H interstitial near the m-HfO2(001)/a-SiO2 interface, 4.4 Å deep in the amorphous SiO2 measured from interface #2, number of bonds: 1 to O for charge +1 e, 1 to Si for charge -1 e by HSE06 (remark: one site in one model; a metastable level; its depth differs with its charge; this method missed its lab check) → CTL (+1/0) relative to the m-HfO2 VBM 4.68 eV, (+1/0) CTL below the CBM of m-HfO2 1.00 eV, +1/0 CTL referenced to the VBM of amorphous SiO2 5.29 eV, separation between the amorphous SiO2 conduction-band edge and the +1/0 trap level, EC − Et 2.18 eV